{"formula": "CH3CH + O → CH3C + OH reaction with all species adsorbed on Ru(10-11)", "xc": "r²SCAN+rVV10//rev-vdW-DF2", "remark": "not checked against measurements", "ΔE_rxn (species adsorbed separately) [eV]": -0.42}
{"formula": "the reaction Hacac* → acac* + H* on Rh(211)", "case": "Hacac: acetylacetone (enol), acac: acetylacetonate", "xc": "RPBE//rev-vdW-DF2", "remark": "not checked against measurements", "ΔE_rxn (species adsorbed separately) [eV]": -0.22}